{"compound": "Zr(OH)₃-NHZr(OH)₃ + H2O reaction (aq, Zr–N cleavage, cluster model of oxidized Zr nitride surface)", "system": "hydrolyzed in pure water, 3 more waters included explicitly", "method": "ωB97M-V/SMD//B3LYP-D4", "remark": "this method missed its lab check; the change with temperature is unreliable; rough, as its top isn't a saddle; the metal has fewer neighbors than in many solids, so may react far more easily than its film; the metal may hold too few waters; ωB97M-V's barriers on metals are below measured ones; forms with a further bridge, which can be much lower, were left out", "largest free energy barrier at 80 °C measured from the reactants or any preceding minimum [kJ mol⁻¹]": 55.4, "lg(k/s⁻¹) per bond from Eyring theory in pure H2O at 80 °C": 4.7, "largest free energy barrier at 160 °C measured from the reactants or any preceding minimum [kJ mol⁻¹]": 57.4, "lg(k/s⁻¹) per bond from Eyring theory in pure H2O at 160 °C": 6.0}
{"compound": "the aqueous cleavage of the Mo-O bond of MoO2(OH)-OMoO2OH (a cluster model of MoO3) by OH⁻", "system": "1 further explicit water, etchant at 1 mol/L, hydrolysis", "method": "ωB97M-V/SMD//B3LYP-D4", "remark": "this method missed its lab check; the change with temperature is unreliable; the metal has fewer neighbors than in many solids, so may react far more easily than its film; the metal may hold too few waters; with so few waters the barrier may be far off; ωB97M-V's barriers on metals are below measured ones; forms with a further bridge, which can be much lower, were left out", "largest free energy barrier at 80 °C measured from the reactants or any preceding minimum [kJ mol⁻¹]": 11.1, "log10(k_Eyring/s⁻¹) per bond at 80 °C with 1 mol/L etchant": 11.2}
{"compound": "Ge–Ge bond-breaking reaction of N(CH₃)₄⁺/OH⁻ with GeH(OH)₂-GeH₃, a cluster model for germanium, in water", "system": "associative mechanism, 3 additional explicit waters, preformed etchant complex at 1 mol/L", "method": "ωB97M-V/SMD//B3LYP-D4", "remark": "this method missed its lab check; the change with temperature is unreliable; ωB97M-V's barriers for Ge and SiGe are far above those from measured etch rates", "largest free energy barrier at 80 °C measured from the reactants or any preceding minimum [kJ mol⁻¹]": 76.9, "log10 of the Eyring rate constant per bond (s⁻¹) at 80 °C and 1 M preassociated etchant": 1.5}
{"compound": "the aqueous cleavage of the In-As bond of In(OH)2(H2O)-AsH2 (a cluster model of InAs) by acid hydrolysis with H3O⁺", "system": "4 further explicit waters, etchant at 1 mol/L, hydrolysis", "method": "ωB97M-V/SMD//B3LYP-D4", "remark": "this method missed its lab check; the change with temperature is unreliable; the metal has fewer neighbors than in many solids, so may react far more easily than its film; the metal may hold too few waters; ωB97M-V's barriers on metals are below measured ones", "largest free energy barrier at 80 °C measured from the reactants or any preceding minimum [kJ mol⁻¹]": 95.9, "log10(k_Eyring/s⁻¹) per bond at 80 °C with 1 mol/L etchant": -1.3, "largest free energy barrier at 160 °C measured from the reactants or any preceding minimum [kJ mol⁻¹]": 96.1, "log10(k_Eyring/s⁻¹) per bond at 160 °C with 1 mol/L etchant": 1.4}